Compound	Space group	Theory	Result
AgAl	P4/mmm, #123	EAM (force field)	elastic stiffness c44 38.94 GPa; Poisson's ratio (Hill) 0.357; polycrystalline P-wave velocity 4.443 km s⁻¹; polycrystalline shear wave velocity 2.093 km s⁻¹; elastic Debye temperature θ$_D$ 274.0 K
Zr$_2$HfCN$_2$	P3m1, #156	PET-OMAD-S (machine-learned potential)	elastic stiffness c44 176.7 GPa